Calculated properties

Compound  Theory  Intramolecular Rh–Cl bond length of the adsorbed species [Å]
RhCl(CO)/RhAl(110) with mixed Al/Rh termination  rev-vdW-DF2  2.32